When Y$_{2}$Sc$_{5}$AlN$_{8}$ (space group C222, #21) is calculated with GGA-PBEsol (remark: doubtful: the gap is so narrow that the bands may be crossed or inverted), the theoretical minimum direct band gap is 0.087 eV. When cubic SrF$_{2}$ (space group Fm$\bar{3}$m, #225) (-2% biaxial strain in the (110) plane) is calculated with GW (G₀W₀@PBE), the theoretical minimum direct band gap is 10.35 eV.